We ran rMGGAC on trigonal AsIrZr (P31m) and found that its DOS near EF (about ±0.4 eV) is 0.556 states/eV per atom.
When Pb substituting for Ge (Pb(Ge)) (6-fold site) in monoclinic Cu4Ge4U3 (C2/m) (1 in every 12 substituted) is calculated with optB88-vdW, the DOS near EF (about ±0.4 eV) is 1.515 states/eV per atom, the spin polarisation near the Fermi level is 75.08 %, the total spin magnetic moment of the cell is 21.84 μB and the maximum local spin moment is 2.249 μB.